Computed values

- Sr,Nb-codoped polar orthorhombic HfO<sub>2</sub> (Pca2₁) with 6.25% Sr and 12.5% Nb on the cation sites, fully relaxed (zero stress), one Hf<sub>26</sub>Nb<sub>4</sub>Sr<sub>2</sub>O<sub>64</sub> SQS realization, single ferroelectric domain, Voigt axes 1 ∥ long lattice vector and 3 ∥ P counted from fluorite: r2SCAN+rVV10 (remark: not checked against measurements) piezoelectric coefficient d<sub>33</sub> -0.8 pm/V, piezoelectric coefficient d<sub>31</sub> -5.3 pm/V, piezoelectric coefficient d<sub>32</sub> -2.7 pm/V, piezoelectric coefficient d<sub>15</sub> -2.3 pm/V, piezoelectric coefficient d<sub>24</sub> 9.9 pm/V, d<sub>33</sub>,f of a substrate-clamped film along the c axis -3.07 pm/V